crystal & space group & functional & crystallographic density D$_{x}$ [g/cm^3] & crystal binding energy relative to isolated atoms [eV/atom] & observed \\
\hline
Zn(OH)$_{2}$ & Cmc2$_{1}$, no. 36 & r²SCAN+rVV10 & 3.82 & 3.68 & Zn(OH)2 (P212121): density 3.03 g/cm³ \\